According to PBEsol, the InCd(110) surface (P4/nmm) (4.5 Å film) has a mean nearest-neighbour distance of 3.088 Å, a height difference between the highest and lowest nuclei in the film of 2.696 Å and a min. internuclear distance of 3.023 Å.